Calculated properties

compound, space group, theory, remark, mixing energy relative to In3Ga3S2Se4 and In3Al3S2Se4 in the Cm structure [meV per atom]
In3AlGa2S2Se4, #8, PBEsol+D3(BJ), doubtful: it includes the strain energy of another functional's geometry, 4.598